Simulation summary

formula & system & theory & remark & energy change from the stoichiometric interface (relative to N2 at 0 K, uncorrected) [eV per N removed] \\
\hline
slab of hexagonal wurtzite AlN(0001) in contact on both sides with the (0001) surface of short-circuited ruthenium electrodes & 8 cation planes thick, hcp Ru strained to fit the film, abrupt single-domain model, with 1/3 N removed for each outermost cation at its top interface, polarized away from the top interface & RPBE on r2SCAN+rVV10 geometries & not checked against measurements; includes any change in the interface's reconstruction & 2.09 \\